First-principles data

Within DFT (PBE), triclinic H$_{4}$Mg$_{2}$MoO$_{10}$W (P1, no. 1) is found to have a mixing energy relative to MgH$_{2}$MoO$_{5}$ and MgH$_{2}$WO$_{5}$ in the P$\bar{1}$ structure of 0.067 meV atom⁻¹.